Computed values

| crystal | symmetry | system | method | remark | result |
|---|---|---|---|---|---|
| germanium (Ge) | - | substitutional Se, at the chemical-potential limit giving the lowest formation energy, Δμ(Se) = -0.47 eV, Δμ(Ge) = 0 eV (elemental references) | r2SCAN with HSE06 band edges | an unsure finite-size correction; not checked against measurements | ΔEf(q = +2) with the Fermi energy at the VBM 1.35 eV; ΔEf(q = +1) with the Fermi energy at the VBM 1.53 eV; ΔEf(q = 0) with the Fermi energy at the VBM 2.05 eV; midgap formation energy 1.91 eV |
| Al₃YN₄ | Cm | P substituting for Al, chemically ordered alloy, host site 2a with 4-fold N coordination, d_avg = 1.96 Å, μ_P = 0 eV and μ_Al = 0 eV vs. the elements | r2SCAN with HSE06 band edges | not checked against measurements | ΔEf(q = +2) with the Fermi energy at the VBM -1.73 eV; ΔEf(q = 0) with the Fermi energy at the VBM 3.33 eV; ΔEf(q = -1) with the Fermi energy at the VBM 7.17 eV; ΔEf(q = -2) with the Fermi energy at the VBM 9.97 eV; ΔEf(q = -3) with the Fermi energy at the VBM 13.42 eV; midgap formation energy 1.98 eV |
| cuprite (cuprous oxide) | - | P substituting for O, at the chemical-potential limit giving the lowest formation energy, Δμ(P) = -4.59 eV, Δμ(O) = -1.57 eV (elemental references) | r2SCAN with HSE06 band edges | not converged with the cell's size; not checked against measurements | ΔEf(q = 0) with the Fermi energy at the VBM 5.48 eV; ΔEf(q = -1) with the Fermi energy at the VBM 6.62 eV; midgap formation energy 5.48 eV |
| β-silicon nitride | - | interstitial Mn atom, atoms exchanged with reservoirs of the pure elements | HSE06 | a lower state may be missing; a hybrid suits this metal reservoir poorly; not checked against measurements | ΔEf(q = -3) with the Fermi energy at the VBM 19.93 eV |
| ordered Hf₀.₅Zr₀.₅O₂ | Cmmm | Mg substituting for Zr, at the chemical-potential limit giving the lowest formation energy, Δμ(Mg) = -4.85 eV, Δμ(Zr) = -9.04 eV (elemental references) | r2SCAN with HSE06 band edges | the host itself is unstable; the chemical potentials are unsure; not checked against measurements | ΔEf(q = +1) with the Fermi energy at the VBM 3.13 eV; ΔEf(q = -2) with the Fermi energy at the VBM 5.07 eV; midgap formation energy -0.23 eV |
| zinc-blende AlAs | F-43m | Au on Al's site, in the growth that favours it most, with chemical potentials relative to the elements of 0 eV for Au and -1.17 eV for Al | r2SCAN with HSE06 band edges | the defect may not keep this charge in a larger cell; not checked against measurements | ΔEf(q = +2) with the Fermi energy at the VBM 1.89 eV |
| ZrSiO4 | I41/amd | Ga on Zr's site, in the growth that favours it most, with chemical potentials relative to the elements of -3.57 eV for Ga and -9.29 eV for Zr | r2SCAN with HSE06 band edges | not checked against measurements | ΔEf(q = +1) with the Fermi energy at the VBM 3.09 eV; ΔEf(q = -1) with the Fermi energy at the VBM 4.60 eV; ΔEf(q = -2) with the Fermi energy at the VBM 10.74 eV; midgap formation energy 1.37 eV |
| 2H-MoSe2 | P63/mmc | interstitial C, in the growth that favours it most, with chemical potentials relative to the elements of 0 eV for C | r2SCAN+rVV10 with HSE06 band edges | a lower state may be missing; not checked against measurements | ΔEf(q = +2) with the Fermi energy at the VBM 3.94 eV; ΔEf(q = +1) with the Fermi energy at the VBM 3.79 eV; ΔEf(q = 0) with the Fermi energy at the VBM 3.58 eV; ΔEf(q = -1) with the Fermi energy at the VBM 4.35 eV; midgap formation energy 3.58 eV |
| hexagonal molybdenum disilicide | - | interstitial Al atom, growth conditions chosen to minimise the dopant's formation energy, Al chemical potential -0.06 eV referenced to the element | r2SCAN with HSE06 band edges | an unsure finite-size correction; a lower state may be missing; the guest may have taken a host atom's site; not checked against measurements | ΔEf(q = +3) with the Fermi energy at the VBM 5.98 eV; ΔEf(q = +2) with the Fermi energy at the VBM 6.18 eV; ΔEf(q = +1) with the Fermi energy at the VBM 6.44 eV; midgap formation energy 6.71 eV |
| Dy2O3 | Ia-3 | interstitial W, with the pure elements as reservoirs | HSE06 | a lower state may be missing; an unsure finite-size correction; a hybrid suits this metal reservoir poorly; the guest's 4f shell is frozen; not checked against measurements | ΔEf(q = +6) with the Fermi energy at the VBM -9.16 eV |
| Pb2ZrTiO6 | R3m | Zn on Pb's site, on the 3a site with 9 O neighbours at a mean 2.77 Å, in the growth that favours it most, with chemical potentials relative to the elements of -2.18 eV for Zn and -1.39 eV for Pb | r2SCAN with HSE06 band edges + a polaron self-interaction correction | not checked against measurements | ΔEf(q = +1) with the Fermi energy at the VBM 0.99 eV |
| ordered Ge₀.₂₅Si₀.₇₅ | P4̄m2 | Cu substituting for Si, ordered alloy, 2g site coordinated by 2 Si and 2 Ge (mean distance 2.38 Å), growth conditions minimizing the formation energy, μ_Cu = -0.1 eV and μ_Si = 0 eV referenced to the elemental phases | r2SCAN with HSE06 band edges | the defect may not keep this charge in a larger cell; an unsure finite-size correction; not checked against measurements | ΔEf(q = -3) with the Fermi energy at the VBM 5.50 eV |
| 1T-hafnium disulfide | P3̄m1 | interstitial Al atom, growth conditions chosen to minimise the dopant's formation energy, Al chemical potential -0.38 eV referenced to the element | r2SCAN+rVV10 with HSE06 band edges | a lower state may be missing; not checked against measurements | ΔEf(q = +3) with the Fermi energy at the VBM -3.72 eV; midgap formation energy -0.94 eV |
| ordered Sc₀.₁₂₅Al₀.₈₇₅N | Cm | Mg substituting for Sc, ordered alloy, under the most favorable growth conditions for the defect, Δμ_Mg = -0.85 eV and Δμ_Sc = -3.33 eV relative to the elemental phases | r2SCAN with HSE06 band edges | the host itself is unstable; the chemical potentials are unsure; not checked against measurements | ΔEf(q = -1) with the Fermi energy at the VBM 2.09 eV; midgap formation energy -0.58 eV |
| c-indium oxide | - | Ba substituting for In, Wyckoff site 8a, coordination number 6 with O ligands, mean distance 2.18 Å, optimal growth conditions for this dopant, elemental-referenced chemical potentials -4.82 eV (Ba) and -2.98 eV (In) | r2SCAN with HSE06 band edges | not converged with the cell's size; not checked against measurements | ΔEf(q = -1) with the Fermi energy at the VBM 4.38 eV; midgap formation energy 3.07 eV |
| monoclinic ZrO2 | P21/c | interstitial Au, in the growth that favours it most, with chemical potentials relative to the elements of 0 eV for Au | r2SCAN with HSE06 band edges | a lower state may be missing; not checked against measurements | ΔEf(q = +2) with the Fermi energy at the VBM 0.44 eV; ΔEf(q = +1) with the Fermi energy at the VBM 2.56 eV; ΔEf(q = 0) with the Fermi energy at the VBM 6.38 eV; ΔEf(q = -1) with the Fermi energy at the VBM 9.75 eV; midgap formation energy 5.16 eV |
| CuAu-ordered Ga₀.₅Al₀.₅As | P4̄m2 | Si substituting for Ga, ordered alloy, under the most favorable growth conditions for the defect, Δμ_Si = 0 eV and Δμ_Ga = -0.66 eV relative to the elemental phases | r2SCAN with HSE06 band edges + a hydrogenic model with r2SCAN's band mass | not checked against measurements | ΔEf(q = 0) with the Fermi energy at the VBM 1.29 eV |
| 4H-silicon carbide | - | Co substituting for C, Wyckoff site 2a, coordination number 4 with Si ligands, mean distance 1.89 Å, optimal growth conditions for this dopant, elemental-referenced chemical potentials -0.4 eV (Co) and 0 eV (C) | r2SCAN with HSE06 band edges | an unsure finite-size correction; not checked against measurements | ΔEf(q = +3) with the Fermi energy at the VBM 2.93 eV |
| zinc blende Ge₀.₅Si₀.₅ | - | Ru substituting for Ge, at the chemical-potential limit giving the lowest formation energy, Δμ(Ru) = -1.7 eV, Δμ(Ge) = 0 eV (elemental references) | r2SCAN with HSE06 band edges | not checked against measurements | ΔEf(q = 0) with the Fermi energy at the VBM 2.44 eV; ΔEf(q = -1) with the Fermi energy at the VBM 3.39 eV; ΔEf(q = -2) with the Fermi energy at the VBM 4.73 eV; midgap formation energy 2.44 eV |
| alpha-quartz silica | - | Pb substituting for Si, at the chemical-potential limit giving the lowest formation energy, Δμ(Pb) = -1.69 eV, Δμ(Si) = -6.86 eV (elemental references) | r2SCAN with HSE06 band edges | not converged with the cell's size; not checked against measurements | ΔEf(q = 0) with the Fermi energy at the VBM 2.79 eV; ΔEf(q = -1) with the Fermi energy at the VBM 7.43 eV; ΔEf(q = -2) with the Fermi energy at the VBM 12.35 eV; midgap formation energy 2.79 eV |
| β-gallium oxide | - | interstitial Au atom, growth conditions chosen to minimise the dopant's formation energy, Au chemical potential 0 eV referenced to the element | r2SCAN with HSE06 band edges | a lower state may be missing; not checked against measurements | ΔEf(q = +2) with the Fermi energy at the VBM 1.06 eV; ΔEf(q = +1) with the Fermi energy at the VBM 2.05 eV; midgap formation energy 4.15 eV |
| carbon (C) | Fd3̄m | interstitial Mn atom, growth conditions chosen to minimise the dopant's formation energy, Mn chemical potential -0.31 eV referenced to the element | r2SCAN with HSE06 band edges | a lower state may be missing; an unsure finite-size correction; not checked against measurements | ΔEf(q = +2) with the Fermi energy at the VBM 13.69 eV |
| indium gallium zinc oxide (ZnInGaO₄) | R3m | Hf substituting for Zn, at the chemical-potential limit giving the lowest formation energy, Δμ(Hf) = -5.26 eV, Δμ(Zn) = -0.21 eV (elemental references) | r2SCAN with HSE06 band edges + a hydrogenic model with r2SCAN's band mass | not checked against measurements | ΔEf(q = +1) with the Fermi energy at the VBM -1.78 eV; ΔEf(q = 0) with the Fermi energy at the VBM 1.21 eV |
| GaAl7N8 | Cm | As on N's site, an ordered alloy, on the 2a site with 3 Al + 1 Ga neighbours at a mean 1.91 Å, with the pure elements as reservoirs | HSE06 | an unsure finite-size correction; not checked against measurements | ΔEf(q = +6) with the Fermi energy at the VBM 2.53 eV |
| hafnium oxide (HfO₂) | Pca2₁ | Cr substituting for Hf, at the chemical-potential limit giving the lowest formation energy, Δμ(Cr) = -4.49 eV, Δμ(Hf) = -9.15 eV (elemental references) | r2SCAN with HSE06 band edges | not checked against measurements | ΔEf(q = +2) with the Fermi energy at the VBM -0.72 eV; ΔEf(q = +1) with the Fermi energy at the VBM 0.12 eV; ΔEf(q = 0) with the Fermi energy at the VBM 1.48 eV; ΔEf(q = -1) with the Fermi energy at the VBM 3.45 eV; ΔEf(q = -2) with the Fermi energy at the VBM 7.92 eV; ΔEf(q = -3) with the Fermi energy at the VBM 13.79 eV |
| boron carbide (B₄C) | Cm | P substituting for C, Wyckoff site 2a, coordination number 6 with B ligands, mean distance 1.74 Å, optimal growth conditions for this dopant, elemental-referenced chemical potentials -1.33 eV (P) and 0 eV (C) | r2SCAN with HSE06 band edges | an unsure finite-size correction; not checked against measurements | ΔEf(q = -3) with the Fermi energy at the VBM 14.75 eV |
| As2Se3 | C2/m | H on Se's site, on the 4i site with 3 As neighbours at a mean 2.64 Å, in the growth that favours it most, with chemical potentials relative to the elements of -0.71 eV for H and -0.2 eV for Se | r2SCAN+rVV10 with HSE06 band edges | not checked against measurements | ΔEf(q = +1) with the Fermi energy at the VBM 0.83 eV; ΔEf(q = -1) with the Fermi energy at the VBM 2.01 eV; midgap formation energy 1.36 eV |
| tetragonal barium titanate | - | Ga substituting for Ti, at the chemical-potential limit giving the lowest formation energy, Δμ(Ga) = -3.98 eV, Δμ(Ti) = -8.88 eV (elemental references) | r2SCAN with HSE06 band edges + a polaron self-interaction correction | the perfect host is probably unstable at 0 K; not checked against measurements | ΔEf(q = 0) with the Fermi energy at the VBM 1.51 eV |
| gallium arsenide (GaAs) | - | interstitial K atom, growth conditions chosen to minimise the dopant's formation energy, K chemical potential -0.81 eV referenced to the element | r2SCAN with HSE06 band edges + a hydrogenic model with r2SCAN's band mass | a lower state may be missing; not checked against measurements | ΔEf(q = 0) with the Fermi energy at the VBM 3.93 eV |
| zircon-type hafnium silicate | - | interstitial F atom, growth conditions chosen to minimise the dopant's formation energy, F chemical potential -2.73 eV referenced to the element | r2SCAN with HSE06 band edges | a lower state may be missing; not checked against measurements | ΔEf(q = +1) with the Fermi energy at the VBM 1.94 eV; ΔEf(q = -1) with the Fermi energy at the VBM 6.09 eV; midgap formation energy 2.47 eV |
| hexagonal boron nitride | - | Ru substituting for B, at the chemical-potential limit giving the lowest formation energy, Δμ(Ru) = 0 eV, Δμ(B) = -1.77 eV (elemental references) | r2SCAN+rVV10 with HSE06 band edges | not converged with the cell's size; not checked against measurements | ΔEf(q = +1) with the Fermi energy at the VBM 3.90 eV; ΔEf(q = 0) with the Fermi energy at the VBM 5.92 eV; ΔEf(q = -1) with the Fermi energy at the VBM 9.23 eV; ΔEf(q = -2) with the Fermi energy at the VBM 14.40 eV; midgap formation energy 5.92 eV |
| 2H-WS2 | P63/mmc | Na on W's site, in the growth that favours it most, with chemical potentials relative to the elements of -1.89 eV for Na and -2.49 eV for W | r2SCAN+rVV10 with HSE06 band edges | an unsure finite-size correction; not checked against measurements | ΔEf(q = -3) with the Fermi energy at the VBM 7.27 eV |